Task: estimate the r²SCAN+rVV10 result for Er-doped monoclinic Hf₀.₅Zr₀.₅O₂ (P21/c) with Er on 18.8% of cation sites and charge-compensating vacancies on 4.69% of O sites (zero external stress, random alloy modelled by one Hf₁₃Zr₁₃Er₆O₆₁ SQS).
Answer: effective coordination number of Er 6.5, mean bond length of Er 2.267 Å, effective coordination number of Hf 6.6, mean bond length of Hf 2.125 Å, effective coordination number of Zr 6.2 and mean bond length of Zr 2.121 Å

Task: estimate the PBEsol result for cluster of 2 Au atoms on Cu(100) (unreacted on the surface) (remark: the same calculation in r2SCAN+rVV10 missed its lab check).
Answer: energy of the heaped or upright form less the flat-lying form 1.81 eV

Task: estimate the RPBE//rev-vdW-DF2 result for SiF₄ adsorption on Si-terminated MnP-type RhSi(011), axes ordered b < a < c (remark: the same calculation in rev-vdW-DF2 missed its lab check).
Answer: adsorption energy (negative if bound) 0.10 eV and formation energy (against HF(g), SiH4(g) and H2(g)) -4.53 eV

Task: estimate the HSE06 result for amorphous In-Zn-O (In:Zn = 1:3) containing one interstitial H₂ molecule (site-averaged next to voids, Fermi level at E_c, reference state: gaseous H₂) (remark: a learned potential made the glass; not checked against measurements).
Answer: formation energy (charge 0, where H2 stays whole) 0.45 eV

Q: What does r2SCAN give for Zn on In's site in InGaZnO4 (P2/m) (with its cations ordered, in its lowest form at each charge) (remark: not checked against measurements)?
A: The relaxation volume (charge 0) is -5.7 Å³.

Task: estimate the r²SCAN+rVV10 result for the reaction Si-H + H2S → Si-SH + H2 of one molecule with one Si-H bond in a-SiN:H ([H] = 20 at.%, cell composition Si₄₄N₆₂H₂₆) (at one Si–H bond of length 1.48 Å chosen for an energetically low product, with nearest neighbours 1 H and 3 N for the attacked atom and 1 Si for the leaving atom) (remark: barely checked against measurements; the glass is a bond-switching model; probably about 0.2 eV too low, to judge by coupled cluster on molecules).
Answer: transition-state energy (relative to the free gas and the empty glass) 1.31 eV and activation barrier (from the molecule's lowest state beside the bond) 2.00 eV

Q: What does optB88-vdW//rev-vdW-DF2 give for the reaction 3 Mo(PF3)6(g) + 4/3 SiH3Cl(g) → Mo3Si(s) + 1/3 SiCl4(g) + 18 PF3(g) + 2 H2(g) (remark: this method missed its lab check, putting depositions too far uphill)?
A: The electronic reaction energy is 8.24 eV, the reaction free energy with each gas at 1 bar (200 °C) is -5.38 eV, the reaction free energy with each gas at 1 bar (300 °C) is -7.93 eV and the reaction free energy with each gas at 1 bar (400 °C) is -10.44 eV.

Q: What does r²SCAN+rVV10 give for a rutile cell of 8 TiO₂ formula units with substitution of 1 Al for Ti and 1 F for O (coherent (110) epitaxy on IrO₂, most stable of the configurations tested, Cm, axes in the ideal rutile setting with a ≤ b) (remark: this method missed its lab check; the cell is polar, so this may be a frozen ferroelectric's response; r2SCAN+rVV10 missed a lab check of how strain shifts anatase's soft mode; undoped rutile TiO2 comes out much too soft)?
A: The soft-mode frequency along a is 69 cm-1, the soft-mode frequency along b is 69 cm-1, the soft-mode frequency along c is 183 cm-1, the soft-mode share of the ionic permittivity along a is 0.16, the soft-mode share of the ionic permittivity along b is 0.16 and the soft-mode share of the ionic permittivity along c is 0.23.